triclinic Cs3RbLi4Si2O8 (P1)
functional: MS-PBEl
remark: doubtful: it includes the strain energy of another functional's geometry
enthalpy of mixing ΔH_mix from the P-1 end members Rb2Li2SiO4 and Cs2Li2SiO4: 1.978 meV/atom

triclinic CsRb3Li4Si2O8 (P1)
functional: HSE06
remark: doubtful: it includes the strain energy of another functional's geometry
enthalpy of mixing ΔH_mix from the P-1 end members Rb2Li2SiO4 and Cs2Li2SiO4: -0.103 meV/atom